WC run on Tl2Cd2Cl3I3 (P-4m2) finished: hole effective mass (harmonic mean over directions) = 0.496 m_e
DFT (PBE) run on purple plague (AuAl2) finished: electronic density of states near the Fermi level (within about 0.2 eV) = 0.306 states/eV per atom, average Fermi velocity = 10.88 10⁵ m/s, Hill shear modulus = 38.29 GPa, Hill-averaged Young's modulus = 102.4 GPa, C11 = 139.9 GPa, C12 = 87.62 GPa
HSE06@PBE run on zinc-blende AlAs (F-43m), +3% uniaxial strain along [001] finished: theoretical bandgap = 2.03 eV [experiment: unstrained AlAs (F-43m): band gap = 2.2 eV (0 K)]
DFT (PBE) run on Sn2GeSi (Cm), +1.6% uniaxial deformation along [100], cell otherwise fixed finished: mean distance to the closest neighbouring atom = 2.567 angstrom, shortest Si–X distance (X in the first shell) = 2.380 angstrom, maximum distance from Si to its first-shell neighbors = 2.672 angstrom
SevenNet-0 (machine-learned potential) run on Ba4Sn3PbO12 (Im-3m) finished: B_0 = 124 GPa
RPBE run on face-centered cubic Pt finished: electronic density of states near the Fermi level (within about 0.2 eV) = 1.937 states/eV per atom, average Fermi velocity = 3.944 10⁵ m/s, Hill shear modulus = 49.87 GPa, Hill-averaged Young's modulus = 139.6 GPa, C11 = 285.2 GPa, C12 = 203.9 GPa [experiment: shear modulus = 61 GPa (fcc), Young's modulus = 170 GPa (fcc), C11 = 346.7 GPa (single crystal, 300 K), C12 = 250.7 GPa (single crystal, 300 K)]
AM05 run on SiGe3C4 (P-43m), +2% uniaxial deformation along [001], cell otherwise fixed finished: hole effective mass (harmonic mean over directions) = 0.466 m_e
SevenNet-l3i5 (machine-learned potential) run on Pb2MgS2Se (P-3m1) (remark: without LO-TO splitting) finished: highest Γ-point phonon frequency = 237 cm-1
revTPSS run on PtNi3 (P2/m), at 12 gigapascals finished: cell volume per atom = 11.3 A^3/atom
PET-OMAD-S (machine-learned potential) run on CsKMgSe2 (P-4m2) finished: frequency of the lowest Γ-point optical mode (negative values denote imaginary frequencies) = 56.96 cm-1
GW (G₀W₀@PBE) run on wurtzite ZnO finished: theoretical bandgap = 1.96 eV [experiment: band gap = 3.2 eV (wurtzite)]
vdW-DF-C09 run on Ag9Au5 (P3m1) finished: ΔE_f = -0.02 eV/atom
PBE+U run on Mn3PO7 (R3m) finished: largest on-site spin moment = 4.030 μ_B
DFT (PBEsol) run on Li2TaNbO6 (R3), ε_biax = -1% in the (0001) plane finished: theoretical bandgap = 3.50 eV
revPBE run on PbGe (F-43m), ε_biax = +2.25% in the (110) plane finished: electronic density of states near the Fermi level (within about 0.2 eV) = 0.216 states/eV per atom, average Fermi velocity = 7.340 10⁵ m/s
DFT (LDA) run on SnGeSi14 (P-4m2) finished: theoretical bandgap = 0.30 eV